Simulation summary

hybrid DFT (HSE06) gives trigonal CaAgIrF6 in P-31c, #163 a theoretical electronic band gap of 3.91 eV.

hybrid DFT (HSE06) gives monoclinic RbWBr6 in C2/c, #15 a theoretical electronic band gap of 0.95 eV.

hybrid DFT (HSE06) gives monoclinic CrSnS2 in Cm, #8 a theoretical electronic band gap of 0.00 eV.

hybrid DFT (HSE06) predicts that orthorhombic Ba4CoTaO8 in Cmmm, #65 has a theoretical electronic band gap of 3.09 eV.

hybrid DFT (HSE06) gives monoclinic C22H14Br2F4N6O2Zn in C2, #5 a theoretical electronic band gap of 3.32 eV.

DFT (r2SCAN) gives orthorhombic Zr2TaAl in Pmmm, #47 a theoretical electronic band gap of 0.00 eV.

hybrid DFT (HSE06) predicts that orthorhombic CuNiTe3 in Cmc21, #36 has a theoretical electronic band gap of 0.00 eV.

hybrid DFT (HSE06) predicts that monoclinic Ba2TiSe4 in P21/m, #11 has a theoretical electronic band gap of 2.70 eV.